Computed values

* freestanding Hf₀.₅Zr₀.₅O₂ membrane with (101) faces and 2 cation layers, derived from the tetragonal P42/nmc polymorph, indexed using lattice parameters 3.6, 3.6 and 5.2 Å, Hf planes alternating with Zr planes, 4 exchange(s) of type O → 2 F per 45 Å² on each of the two surfaces: r²SCAN+rVV10 (remark: not checked against measurements; the film left that phase as it relaxed, and what it became depends on the search; the k-mesh can miss a band edge) ionisation energy I measured to the upper of the slab's two vacuum levels 9.79 eV, IP (surface with the lower vacuum level) 9.74 eV, depth of the conduction band minimum below the higher of the two surface vacuum levels 4.50 eV, EEA on the low-vacuum-level side of the slab 4.46 eV